DFT (PBEsol) gives NaLiBeGeSe4 (I-4) a calculated smallest direct gap of 2.264 eV.

rVV10 gives neon (Fm-3m) (remark: doubtful: two programs disagree under rVV10) a hole mass (harmonic mean over directions) of 5.583 m_e.